When Tl5AtCl4 in C2/m is calculated with r2SCAN+rVV10, the cell volume per atom is 33.5 Å³ per atom. When Sn5Pd3Ba2 in Ibam is calculated with r2SCAN, the cell volume per atom is 25.6 Å³ per atom. When Nb3TiSc3N8 in R-3m is calculated with r2SCAN, the cell volume per atom is 11.2 Å³ per atom. We ran r2SCAN on Ru3Zr5 in P4/mmm and found that its cell volume per atom is 18.6 Å³ per atom. When SnH3SBr3 in Pmc21 is calculated with r2SCAN+rVV10, the cell volume per atom is 23.6 Å³ per atom. We ran r2SCAN on Sn2Pd2Rh in Cmc2_1 and found that its cell volume per atom is 17.2 Å³ per atom. When Fe2CrV3 in P4/mmm is calculated with r2SCAN, the cell volume per atom is 12.8 Å³ per atom. When Zr2MnTl2S6 in C2/m is calculated with r2SCAN+rVV10, the cell volume per atom is 24.4 Å³ per atom.